Computed values

| compound | case | functional | remark | quadrupole coupling C_Q of ²H [MHz] | field-gradient asymmetry η |
|---|---|---|---|---|---|
| amorphous In-Ga-Zn oxide (In:Ga:Zn = 2:1:1) | H atom (neighbours Ga at 1.59 Å (which has 4 O), Zn at 2.00 Å (2 O); nearest O at 2.38 and 2.50 Å) at an O vacancy holding one H (charge -1; as H on metal; the missing O was bonded to 1 In, 1 Ga and 1 Zn; nearest metals Zn at 1.5 Å, Ga at 1.8 Å, In at 2.0 Å, Ga at 2.7 Å and Zn at 3.5 Å) | HSE06 on r²SCAN geometries | such values missed their lab check, which had only other elements; a learned potential made the glass; the structure isn't a minimum in HSE06; it may ionize in a larger cell; metals trap two of the electrons, and in HSE06 such forms are almost never as stable as charge +1 | 0.080 | 0.01 |
| amorphous In-Ga-Zn-O (In:Ga:Zn = 3:2:1) | H atom (of a hydroxyl; nearest O at 1.054 and 1.40 Å; its O has Ga at 1.86 Å (which has 5 O), Ga at 2.02 Å (5 O)) at an O vacancy with two H 2.1 and 4.1 Å away (charge +2; as one H on metal and a hydroxyl; the missing O was bonded to 1 In and 2 Ga; the metals nearest to the vacant site are Ga at 2.4 Å, In at 2.5 Å, Ga at 2.6 Å, In at 3.2 Å and In at 3.3 Å) | DFT (r2SCAN) | such values missed their lab check, which had only other elements; a learned potential made the glass | 0.098 | 0.13 |
| a-InGaO (In:Ga = 1:5) | H atom (of a hydroxyl; nearest O at 0.979 and 1.74 Å; its O has Ga at 1.93 Å (which has 4 O), In at 2.16 Å (6 O)) at interstitial H (charge -1; as a hydroxyl; nearest metals In at 2.5 Å, Ga at 2.6 Å, Ga at 2.6 Å, In at 3.0 Å and Ga at 3.2 Å) | DFT (r2SCAN) | such values missed their lab check, which had only other elements; a learned potential made the glass; metals trap two of the electrons, and in HSE06 such forms are almost never as stable as charge +1 | 0.245 | 0.08 |
| amorphous In-Zn oxide (In:Zn = 5:1) | H atom (neighbours In at 1.78 Å (which has 3 O), In at 2.29 Å (5 O); nearest O at 2.63 and 2.78 Å) at an O vacancy holding one H (charge +1; as H on metal; the missing O was bonded to 4 In; nearest metals In at 2.0 Å, In at 2.4 Å, In at 2.5 Å, In at 2.7 Å and Zn at 3.1 Å) | HSE06 on r²SCAN geometries | such values missed their lab check, which had only other elements; a learned potential made the glass | 0.049 | 0.25 |
| amorphous In-Ga-Zn-O (In:Ga:Zn = 1:4:1) | H atom (of a hydroxyl; nearest O at 0.989 and 1.63 Å; its O has Ga at 1.85 Å (which has 5 O), Zn at 1.94 Å (4 O)) at an O vacancy holding two H (charge +2; as one H on metal and a hydroxyl; the missing O was bonded to 3 Ga and 1 Zn; nearest metals Ga at 1.8 Å, Ga at 2.0 Å, Ga at 2.4 Å, Zn at 2.7 Å and Ga at 3.5 Å) | LAK on r²SCAN geometries | such values missed their lab check, which had only other elements; a learned potential made the glass | 0.209 | 0.09 |
| amorphous In-Ga-Zn oxide (In:Ga:Zn = 5:1:6) | H atom (of a hydroxyl; nearest O at 0.983 and 1.79 Å; its O has In at 2.06 Å (which has 6 O), In at 2.42 Å (5 O)) at interstitial H (charge +1; as a hydroxyl; nearest metals Ga at 2.4 Å, In at 2.6 Å, Zn at 2.9 Å, In at 3.1 Å and In at 3.2 Å) | DFT (r2SCAN) | such values missed their lab check, which had only other elements; a learned potential made the glass | 0.235 | 0.08 |
| amorphous Ga-Zn oxide (Ga:Zn = 1:1) | H atom (of a hydroxyl; nearest O at 0.983 and 2.01 Å; its O has Zn at 2.04 Å (which has 4 O), Zn at 2.08 Å (4 O), Zn at 2.15 Å (4 O)) at interstitial H (charge +1; as a hydroxyl; nearest metals Zn at 2.4 Å, Zn at 2.5 Å, Zn at 2.5 Å, Ga at 3.0 Å and Zn at 3.0 Å) | DFT (r2SCAN) | such values missed their lab check, which had only other elements; a learned potential made the glass | 0.247 | 0.01 |
| amorphous In-Ga-Zn oxide (In:Ga:Zn = 2:3:1) | H atom (neighbours Ga at 1.67 Å (which has 3 O), In at 1.82 Å (3 O); nearest O at 2.62 and 2.67 Å) at an O vacancy holding one H (charge +1; as H on metal; the missing O was bonded to 2 In and 1 Ga; nearest metals Ga at 1.9 Å, In at 1.9 Å, In at 2.5 Å, Ga at 2.9 Å and Zn at 3.0 Å) | HSE06 on r²SCAN geometries | such values missed their lab check, which had only other elements; a learned potential made the glass | 0.100 | 0.09 |
| a-InGaO (In:Ga = 2:1) | H atom (neighbours In at 1.94 Å (which has 5 O), In at 1.97 Å (5 O); nearest O at 2.60 and 2.70 Å) at an O vacancy holding two H (charge +2; as one H on metal and a hydroxyl; the missing O was bonded to 4 In; nearest metals In at 2.1 Å, In at 2.2 Å, In at 2.5 Å, In at 2.6 Å and Ga at 3.6 Å) | LAK on r²SCAN geometries | such values missed their lab check, which had only other elements; a learned potential made the glass | -0.033 | 0.87 |
| amorphous In-Ga-Zn-O (In:Ga:Zn = 1:1:4) | H atom (neighbours In at 1.83 Å (which has 5 O), In at 2.06 Å (4 O), Zn at 2.16 Å (4 O); nearest O at 2.34 and 2.51 Å) at interstitial H (charge -1; as H on metal; nearest metals In at 1.8 Å, In at 2.1 Å, Zn at 2.2 Å, Zn at 2.4 Å and Zn at 3.2 Å) | LAK on r²SCAN geometries | such values missed their lab check, which had only other elements; a learned potential made the glass; usually not the lowest form at this charge | 0.038 | 0.66 |
| amorphous In-Ga-Zn-O (In:Ga:Zn = 5:1:3) | H atom (of a hydroxyl; nearest O at 1.002 and 1.67 Å; its O has Zn at 2.09 Å (which has 5 O), In at 2.13 Å (5 O), In at 2.49 Å (5 O)) at interstitial H (charge -1; as a hydroxyl; nearest metals Zn at 2.3 Å, Zn at 2.4 Å, In at 2.5 Å, Zn at 2.7 Å and Ga at 2.8 Å) | HSE06 on r²SCAN geometries | such values missed their lab check, which had only other elements; a learned potential made the glass; the structure isn't a minimum in HSE06; it may ionize in a larger cell; metals trap two of the electrons, and in HSE06 such forms are almost never as stable as charge +1; includes a lasting rearrangement of the glass | 0.187 | 0.10 |
| a-InZnO (In:Zn = 1:5) | H atom (of a hydroxyl; nearest O at 1.002 and 1.60 Å; its O has Zn at 1.98 Å (which has 3 O), Zn at 2.02 Å (4 O), Zn at 2.34 Å (6 O)) at interstitial H (charge -1; as a hydroxyl; nearest metals Zn at 2.4 Å, Zn at 2.5 Å, Zn at 2.7 Å, Zn at 2.8 Å and Zn at 2.8 Å) | DFT (r2SCAN) | such values missed their lab check, which had only other elements; a learned potential made the glass; it may ionize in a larger cell; metals trap two of the electrons, and in HSE06 such forms are almost never as stable as charge +1 | 0.189 | 0.07 |
| a-GaZnO (Ga:Zn = 5:1) | H atom (neighbours Ga at 1.55 Å (which has 4 O), Ga at 2.05 Å (4 O); nearest O at 2.40 and 2.47 Å) at interstitial H (charge -1; as H on metal; nearest metals Ga at 1.6 Å, Ga at 2.1 Å, Ga at 2.5 Å, Ga at 3.0 Å and Ga at 3.7 Å) | DFT (r2SCAN) | such values missed their lab check, which had only other elements; a learned potential made the glass; usually not the lowest form at this charge; includes a lasting rearrangement of the glass | 0.074 | 0.27 |
| amorphous Ga-Zn oxide (Ga:Zn = 2:1) | H atom (neighbours Ga at 1.60 Å (which has 3 O), Ga at 1.94 Å (4 O); nearest O at 2.40 and 2.60 Å) at an O vacancy with two H 3.4 and 5.8 Å away (charge +2; as one H on metal and a hydroxyl; the missing O was bonded to 2 Ga and 1 Zn; the metals nearest to the vacant site are Ga at 1.7 Å, Ga at 2.0 Å, Zn at 2.2 Å, Ga at 3.3 Å and Zn at 3.4 Å) | HSE06 on r²SCAN geometries | such values missed their lab check, which had only other elements; a learned potential made the glass; includes a lasting rearrangement of the glass | 0.065 | 0.36 |
| amorphous In2O3 | H atom (neighbours In at 1.80 Å (which has 5 O); nearest O at 2.62 and 2.85 Å) at an O vacancy holding one H (charge +1; as H on metal; the missing O was bonded to 4 In; nearest metals In at 2.0 Å, In at 2.4 Å, In at 2.5 Å, In at 2.6 Å and In at 3.4 Å) | DFT (r2SCAN) | such values missed their lab check, which had only other elements; a learned potential made the glass | 0.051 | 0.09 |
| amorphous In-Ga-Zn-O (In:Ga:Zn = 1:2:1) | H atom (neighbours Ga at 1.70 Å (which has 4 O), In at 1.86 Å (5 O); nearest O at 2.41 and 2.48 Å; H at 1.90 Å) at an O vacancy holding two H (charge 0; as two H on metals; the missing O was bonded to 2 In, 1 Ga and 1 Zn; nearest metals Zn at 2.1 Å, In at 2.2 Å, Ga at 2.3 Å, In at 2.4 Å and In at 3.3 Å) | LAK on r²SCAN geometries | such values missed their lab check, which had only other elements; a learned potential made the glass | 0.061 | 0.53 |
| amorphous In-Ga-Zn oxide (In:Ga:Zn = 4:1:1) | H atom (of a hydroxyl; nearest O at 0.980 and 1.73 Å; its O has In at 2.11 Å (which has 6 O), In at 2.29 Å (6 O), In at 2.38 Å (6 O)) at interstitial H (charge +1; as a hydroxyl; nearest metals In at 2.4 Å, In at 2.6 Å, In at 2.7 Å, Ga at 2.8 Å and Ga at 2.8 Å) | HSE06 on r²SCAN geometries | such values missed their lab check, which had only other elements; a learned potential made the glass; includes a lasting rearrangement of the glass | 0.244 | 0.08 |
| amorphous In-Ga-Zn-O (In:Ga:Zn = 2:1:2) | H atom (neighbours Zn at 1.67 Å (which has 3 O), Zn at 1.68 Å (4 O); nearest O at 2.56 and 2.63 Å) at interstitial H (charge -1; as H on metal; nearest metals Zn at 1.7 Å, Zn at 1.7 Å, In at 3.2 Å, In at 3.2 Å and Zn at 3.5 Å) | HSE06 on r²SCAN geometries | such values missed their lab check, which had only other elements; a learned potential made the glass; usually not the lowest form at this charge; the sign means little, as η is near 1 | 0.046 | 0.94 |
| a-InZnO (In:Zn = 2:1) | H atom (of a hydroxyl; nearest O at 0.980 and 1.91 Å; its O has Zn at 1.98 Å (which has 4 O), In at 2.21 Å (3 O)) at interstitial H (charge -1; as a hydroxyl; nearest metals Zn at 2.4 Å, In at 2.5 Å, Zn at 2.6 Å, In at 2.8 Å and In at 3.1 Å) | DFT (r2SCAN) | such values missed their lab check, which had only other elements; a learned potential made the glass; metals trap two of the electrons, and in HSE06 such forms are almost never as stable as charge +1; includes a lasting rearrangement of the glass | 0.250 | 0.04 |
| a-InGaO (In:Ga = 3:1) | H atom (neighbours In at 1.97 Å (which has 5 O), In at 2.00 Å (5 O); nearest O at 2.77 and 2.78 Å) at an O vacancy holding one H (charge +1; as H on metal; the missing O was bonded to 3 In; nearest metals In at 2.2 Å, In at 2.5 Å, In at 2.6 Å, In at 2.8 Å and Ga at 3.0 Å) | DFT (r2SCAN) | such values missed their lab check, which had only other elements; a learned potential made the glass | 0.037 | 0.38 |